Task: estimate the rMGGAC result for orthorhombic Sr2Pd2Ga (100) (Immm) (6.5 Å film).
Answer: density of states within about 0.2 eV of the Fermi level 0.618 states/eV per atom

Task: estimate the SCAN+rVV10 result for monoclinic Sr2SiO4 (P2_1/m) (remark: doubtful).
Answer: hole mass (harmonic mean over directions) 3.257 m_e

Q: What does r2SCAN give for tetragonal LaPt2SnP (P4/nmm)?
A: The density of states within about 0.2 eV of the Fermi level is 0.510 states/eV per atom.

Q: What does r²SCAN+SOC give for monoclinic Au2GaTe3 (010) (Cc) (13.1 Å film) (remark: doubtful: it includes the strain energy of another functional's geometry)?
A: The surface energy is 0.31 J/m².

Task: estimate the HSE06 result for the neutral Sn vacancy in rhombohedral MgIn2SnO6 (R3) (40-atom cell, from the pure elements) (remark: doubtful: it includes the strain energy of another functional's geometry).
Answer: formation energy 11.93 eV

Q: What does PET-OMat-S (machine-learned potential) give for monoclinic HgZn4S3Te2 (Cm)?
A: The formation energy is -0.53 eV per atom.

Task: estimate the TASK result for tetragonal ZrTaAg (100) (P4/nmm) (5.1 Å film).
Answer: work function 3.03 eV

Q: What does PBEsol give for tetragonal Pt3Ni2Al3 (P4mm)?
A: The density of states within about 0.4 eV of the Fermi level is 0.521 states/eV per atom.

Task: estimate the r2SCAN result for monoclinic Sb3Te2Se2 (C2/m).
Answer: density of states within about 0.2 eV of the Fermi level 0.384 states/eV per atom

Q: What does HISS give for Ag substituting for Cu in V2PdCu (P4/mmm) (1 in 8)?
A: The density of states within about 0.4 eV of the Fermi level is 0.535 states/eV per atom.

Q: What does HSE12 give for orthorhombic Y7Pt2Se2 (010) (Imm2) (7.5 Å film)?
A: The work function is 3.55 eV.

Q: What does PBEsol+DMFT give for Ge-site Cu in tetragonal HfGeO4 (I4_1/a) (1 in 4)?
A: The largest lasting moment of a d shell in the paramagnet is 0.324 μB and the largest instantaneous moment of a d shell is 0.937 μB.

Q: What does r2SCAN give for Al substituting for Zn in CdZnS2 (I-4m2) (1 in 8)?
A: The lattice constant a is 8.009 Å, the lattice constant c is 11.31 Å, the mean distance from the doped site to its 4 nearest neighbours is 2.320 Å and the change in volume per atom is 1.269 %.

Task: estimate the HSE06 result for the (010) surface of InBiS2 (P21/m) (11.1 Å film).
Answer: calculated smallest direct gap 1.102 eV

Q: What does HSE06 give for monoclinic Ba4SnTe3S12 (Pm)?
A: The calculated band gap is 1.69 eV.

Q: What does BLYP give for trigonal CaInGaF6 (P312) (remark: doubtful: it includes the strain energy of another functional's geometry)?
A: The formation energy is -3.01 eV per atom.

Q: What does r2SCAN give for Nb-site vanadium (12-fold site) in tetragonal Be2Nb3 (P4/mbm) (1 in 18)?
A: The lattice constant a is 6.477 Å, the lattice constant c is 3.358 Å, the mean distance from the doped site to its 12 nearest neighbours is 2.786 Å and the change in volume per atom is -1.054 %.

Q: What does PET-MAD-S 1.6 (machine-learned potential) give for orthorhombic Ag2SiTeSe2 (Imm2)?
A: The energy of mixing from Ag2SiTe3 and Ag2SiSe3 in the Imm2 structure is -16.83 meV/atom.

Task: estimate the PBEsol result for the (110) surface of SnSe (I4/mmm) (9.1 Å film).
Answer: work function 4.27 eV
Measurements on SnSe (Pnma) find a work function of 3.9 eV.

Task: estimate the PBEsol result for S-site P in a sheet of GdSI (1 in 12).
Answer: lattice constant a 4.190 Å, lattice constant b 5.336 Å, height between the outermost atoms 6.710 Å, mean distance from the doped site to its 4 nearest neighbours 2.749 Å and change in area per atom 0.264 %

Task: estimate the r2SCAN result for B-site Mn in chalcopyrite CuBS2 (1 in 8).
Answer: net spin moment of the cell 4 μB and largest spin moment on one atom 3.857 μB

Task: estimate the PBEsol result for tetragonal Nb4WSi3 (I4/mcm).
Answer: volume 15.4 Å³ per atom

Q: What does PBEsol give for Al-site Sn in monoclinic Co4PtNiAl2 (C2/m) (1 in 8)?
A: The lattice constant a is 8.124 Å, the lattice constant b is 3.617 Å, the lattice constant c is 7.182 Å, the mean distance from the doped site to its 12 nearest neighbours is 2.624 Å and the change in volume per atom is 1.585 %.

Q: What does r2SCAN give for monoclinic In5GaAs2Sb4 (Pm)?
A: The lattice constant a is 7.125 Å, the lattice constant b is 4.089 Å and the lattice constant c is 10.59 Å.

Q: What does LDA give for orthorhombic CaY2Se4 (110) (Imma) (5.8 Å film) (remark: doubtful: it includes the strain energy of another functional's geometry)?
A: The surface energy is 0.54 J/m².

Task: estimate the B1WC result for Mg-site Fe (4-fold site) in hexagonal Mg2Mo3O8 (P6_3mc) (1 in 4) (remark: doubtful: this method may have relaxed the cell to another structure than the given one).
Answer: calculated widest gap near the Fermi level 0.634 eV, calculated gap between filled and empty levels 0.594 eV and largest spin moment on one atom 3.832 μB

Q: What does r2SCAN give for cubic TiTaWAl (110) (F-43m) (4.5 Å film)?
A: The surface energy is 2.45 J/m².

Q: What does r²SCAN-L give for monoclinic MgCdSSe (Cm)?
A: The calculated smallest direct gap is 1.950 eV.

Task: estimate the r2SCAN result for Au substituting for Pt in Pt2PdSi4 (R-3m) (1 in 8).
Answer: density of states within about 0.4 eV of the Fermi level 0.291 states/eV per atom

Q: What does optB88-vdW give for Si-site In in tetragonal Hf2Si (I4/mcm) (1 in 8)?
A: The density of states within about 0.4 eV of the Fermi level is 0.553 states/eV per atom.

Task: estimate the vdW-DF-C09 result for the neutral Ca vacancy (next to 5 Ag, 6 Ca and 3 Rh) in rhombohedral Ca4RhAg3 (R-3m) (32-atom cell).
Answer: density of states within about 0.4 eV of the Fermi level 0.454 states/eV per atom

Task: estimate the HISS result for trigonal Mg2CdHgTe4 (11-20) (P3m1) (9.2 Å film).
Answer: calculated band gap 2.64 eV